Calculated properties

Crystal & Space group & Case & Functional & Remark & Substitution energy E$_{sub}$ [eV] \\
\hline
NpP & Fm-3m & Nb substituting for Np, 1 in 16 & DFT (LDA) & - & -0.86 \\
NiTiO$_{3}$ & R3c & substitutional F impurity at the O site, substituted fraction x = 1/24 & DFT-PBEsol & not the ground state & -0.10 \\
Ba$_{3}$Zr$_{2}$PbO$_{9}$ & P$\bar{3}$m1 & substitutional Sc impurity at the Zr site, substituted fraction x = 1/6 & DFT-r2SCAN & - & 2.80 \\
Hf$_{3}$Ti$_{3}$GeSi$_{2}$ & P31m & substitutional Zr impurity at the Hf site, substituted fraction x = 1/9 & DFT-PBEsol & - & -0.15 \\
ZrPdSi & P31m & Al substituting for Si (next to 6 Pd and 3 Zr), 1 in 9 & MS-PBEl & doubtful: it includes the strain energy of another functional's geometry & 0.35 \\
ZnIn$_{2}$S$_{2}$Se$_{2}$ & P1 & substitutional As impurity at the Se site (site 2 of 2), substituted fraction x = 1/10 & DFT-r2SCAN & - & 1.80 \\
Sc$_{3}$SnO & C2/m & substitutional Ti impurity at the Sn site, substituted fraction x = 1/6 & WC & doubtful: it includes the strain energy of another functional's geometry & 1.47 \\
Sc$_{4}$C$_{2}$SSe & P$\bar{6}$m2 & substitutional Si impurity at the C site, substituted fraction x = 1/8 & DFT-HSE06 & - & 1.81 \\
Ga$_{3}$PAsSb & Pmn2$_{1}$ & substitutional Sn impurity at the Ga site (next to 1 As, 2 P and 1 Sb), substituted fraction x = 1/12 & DFT-PBEsol & doubtful & 1.06 \\
TaPtSe2Te2 & P-3m1 & As substituting for Se, 1 in 8 & MACE-MPA-0 (machine-learned potential) & doubtful: it includes the strain energy of another functional's geometry & 0.40 \\
orthorhombic perovskite KNbO$_{3}$ & - & substitutional Cd impurity at the K site, substituted fraction x = 1/6 & DFT-r2SCAN & - & 3.34 \\
Hf$_{3}$Ge & P1 & substitutional Al impurity at the Ge site, substituted fraction x = 1/8 & DFT-HSE06 & doubtful: it includes the strain energy of another functional's geometry & 1.45 \\